| formula | space group | theory | result |
|---|---|---|---|
| SrBiSb | Cmcm | r²SCAN+rVV10 | width of the hyperbolic region 0.70 eV; absorptive part ε2 of the interband dielectric function averaged from 800 to 2500 nm 26 |
| triclinic C₆H₁₀FNO₄ | P-1 | r²SCAN+rVV10 shifted to the HSE06 gap | lowest photon energy with direct absorption coefficient α_dir ≥ 1 μm⁻¹ 6.21 eV; calculated E_onset − Eg 0.04 eV; lowest photon energy with direct absorption coefficient α_dir ≥ 10 μm⁻¹ 6.29 eV; absorption coefficient at 589 nm from direct transitions 0.00 per μm; ideal solar conversion efficiency of a 0.5 micron thick PV cell without phonon-assisted absorption 0.0 % |
| triclinic WInMg₂O₆ | P1 | HSE06 hybrid DFT | calculated electronic band gap 1.34 eV |
| monoclinic URb₂O₂Cl₄ | C2/m | r²SCAN+rVV10 | hole effective mass along a direction 23° from [101] 1.5 m_e; hole effective mass along a direction 15° from [10−1] 11 m_e; hole effective mass along b 34 m_e |
| tetragonal Rh₄YB₄ | P4₂/nmc | r2SCAN meta-GGA | Im ε_inter at ħω = 0.5 eV 50; Im ε_inter at ħω = 0.75 eV 39; Im ε_inter at ħω = 1 eV 24; Im ε_inter at ħω = 1.25 eV 27; Im ε_inter at ħω = 1.5 eV 27; Im ε_inter at ħω = 2 eV 19 |
| monoclinic TiPuCa₂N₄ | P2/m | r2SCAN meta-GGA | ρ × λ (worst axis) 582 ×10⁻¹⁶ Ω m²; spin polarization P of the electric current 80 % |
| monoclinic Zn₁₁YGe | C2/m | r2SCAN meta-GGA | stiffness coefficient c46 -9.3 GPa |
| orthorhombic ZnPdLaCa | Amm2 | r2SCAN meta-GGA | calculated electronic band gap 0.00 eV |
| monoclinic Y₂CeK₃S₆ | C2/m | r²SCAN+rVV10 shifted to the HSE06 gap | refractive index n for 589 nm light polarised normal to (001) 1.98; refractive index at 589 nm for light polarized along a 2.08; real part of the refractive index for E ∥ b at 589 nm 2.08 |
| triclinic TlCsGeO₂Se | P-1 | r²SCAN+rVV10 | average Bader volume of Cs 36.3 Å3; average Bader volume of Tl 31.7 Å3; average Bader volume of Ge 10.6 Å3; average Bader volume of O 17.6 Å3; average Bader volume of Se 35.8 Å3 |
| Li2HfI6 | R-3 | r²SCAN+rVV10 | calculated minimum direct band gap with spin-orbit coupling 2.11 eV |
| rhombohedral Au₂AgPtCa₄ | R-3m | r2SCAN meta-GGA | ε′(633 nm) -4.5; dielectric loss factor ε″ at 633 nm wavelength 15 |